DFT results

DFT-r2SCAN run on monoclinic Cu3AgCd2Si2O4Te4 (space group No. 5) finished: mean bond length between the O site and its 4 nearest neighbours = 2.242 Å